Simulation summary

With r2SCAN meta-GGA, we obtain for a neutral Sn vacancy in Ti2Ru3Sn2 (space group R3m) a total magnetic moment change ΔM upon vacancy formation of 0.00 Bohr magnetons.